DFT results

r²SCAN run on monoclinic VCr3As4 [P2/m] finished: site moments (V) = -1.90 μB
r²SCAN run on hexagonal YNi2Ga3 [P6/mmm] finished: resistivity times mean free path along worst axis = 12.5 ×10⁻¹⁶ Ω m²
r²SCAN run on orthorhombic Cu3Au8Zn2 [Cmmm] finished: mean Bader basin volume (Cu) = 11.3 Å³, mean Bader basin volume (Au) = 20.7 Å³, mean Bader basin volume (Zn) = 11.8 Å³
r²SCAN run on orthorhombic YBi2F11 [Ibam] finished: electrons per atom (filled shells, F 2p) = 5.6, band centre from the Fermi level (filled shells, F 2p) = -3.26 eV
r²SCAN run on Zr4IrC2 [Cmcm] finished: states at Fermi level with spin-orbit coupling = 0.35 per eV per atom, cohesive energy with spin-orbit coupling = 7.15 eV/atom
r²SCAN run on monoclinic BaPdAg [C2/m] finished: states at the Fermi level per eV per atom of its element (Ba 5d) = 0.52, states at the Fermi level per eV per atom of its element (Pd 4d) = 0.20, states at the Fermi level per eV per atom of its element (Ag 4d) = 0.042
r2SCAN+rVV10 run on monoclinic Tl2NpPuS4 [P2/m] finished: energy of formation = -1.51 eV/atom
r2SCAN+rVV10 run on monoclinic Ba5PI5 [C2/m] finished: elastic constant (C46) = 0.7 GPa
r2SCAN+U+rVV10 run on triclinic Ta2VF12 [P-1] finished: hole mass within layers = 23 m_e, hole density of states mass = 15 m_e, effective density of valence states at 300 K = 1.5e+21 per cm³, distance to the next valence band of its spin = 0.00 eV
r²SCAN run on monoclinic Na2MnTi2Se6 [C2/m] finished: electrons per atom (filled shells, Mn 3d) = 5.3, band centre from the valence band top (filled shells, Mn 3d) = -3.18 eV, electrons per atom (filled shells, Ti 3d) = 2.6, band centre from the valence band top (filled shells, Ti 3d) = -3.11 eV, electrons per atom (filled shells, Se 4p) = 4.8, band centre from the valence band top (filled shells, Se 4p) = -2.98 eV
r²SCAN run on rock-salt CeS finished: interband ε2 (3 eV) = 1.8, interband ε2 (5 eV) = 4.8
r²SCAN run on orthorhombic Al2Mo3O12 [Pbcn] finished: distance to the next valence band = 0.00 eV
r2SCAN with spin–orbit coupling run on monoclinic C11H14N2O5 [P21] finished: valence spin splitting = 0.00 meV, conduction spin splitting = 0.00 meV
r2SCAN shifted to the HSE06 gap run on trigonal LaInWO6 [P-31c] finished: refractive index at 589 nm (across c) = 2.18, refractive index at 589 nm (along c) = 2.10
r²SCAN run on tetragonal KMgH2F [P4/mmm] finished: electron mass (in the ab plane) = 0.38 m_e, electron mass (along c) = 0.72 m_e
r²SCAN run on Cu2MgSiS4 [I-42m] finished: mean electron mass = 0.30 m_e